At the DFT (r2SCAN) level, Mg3In2Sn2 (space group C2/m) shows a formation enthalpy of -0.08 eV/atom.

According to DFT (r2SCAN), Pd3Ag5 (space group Cmmm) has a formation enthalpy of -0.07 eV/atom.

According to DFT (r2SCAN), CePaCo2P2 (space group P-3m1) has a formation enthalpy of -1.12 eV/atom.

At the DFT (r2SCAN) level, Ta3Cr8Al (space group P3m1) shows a formation enthalpy of 0.07 eV/atom.

According to r²SCAN+rVV10, SrMn2Sb2 (space group P-3m1) has a formation enthalpy of -0.66 eV/atom.

At the DFT (r2SCAN) level, CsAgGeF6 (space group P312) shows a formation enthalpy of -2.51 eV/atom.

According to DFT (r2SCAN), Ba2CuZn2 (space group C2/m) has a formation enthalpy of -0.12 eV/atom.

At the DFT (r2SCAN) level, Sc2Pd3Ag3 (space group P63/mmc) shows a formation enthalpy of -0.53 eV/atom.

At the r²SCAN+U level, Tl3FeF6 (space group P21/c) shows a formation enthalpy of -2.25 eV/atom.

According to r²SCAN+rVV10, Tl5SbS4Cl2 (space group Amm2) has a formation enthalpy of -0.62 eV/atom.

At the DFT (r2SCAN) level, Na2NpVO6 (space group C2/m) shows a formation enthalpy of -2.63 eV/atom.

At the r²SCAN+rVV10 level, Cs2TlBaBr6 (space group P21/c) shows a formation enthalpy of -1.74 eV/atom.

At the DFT (r2SCAN) level, Sc4AgGaAl2 (space group R-3m) shows a formation enthalpy of -0.45 eV/atom.

According to DFT (r2SCAN), h-Fe7C3 has a formation enthalpy of 0.20 eV/atom.

According to DFT (r2SCAN), La3Ir2Si3 (space group Cmcm) has a formation enthalpy of -0.94 eV/atom.

At the DFT (r2SCAN) level, La2RuSi3 (space group Fmmm) shows a formation enthalpy of -0.77 eV/atom.

At the DFT (r2SCAN) level, Pt3Ag5 (space group C2/m) shows a formation enthalpy of -0.02 eV/atom.

According to DFT (r2SCAN), Nb2IrPd (space group P4/mmm) has a formation enthalpy of -0.45 eV/atom.

At the DFT (r2SCAN) level, Eu3Cu2Zn2P4 (space group P-3m1) shows a formation enthalpy of -0.95 eV/atom.

According to DFT (r2SCAN), MoCrRh2 (space group I4/mmm) has a formation enthalpy of -0.11 eV/atom.

At the DFT (r2SCAN) level, Ti2WAl (space group P4/mmm) shows a formation enthalpy of -0.29 eV/atom.

According to r²SCAN+rVV10, Pa2BrCl8 (space group C2/m) has a formation enthalpy of -2.06 eV/atom.

At the DFT (r2SCAN) level, Ca2Ir3In5 (space group Cmc21) shows a formation enthalpy of -0.45 eV/atom.

According to DFT (r2SCAN), Mg2Pt3Au3 (space group Pmmm) has a formation enthalpy of -0.55 eV/atom.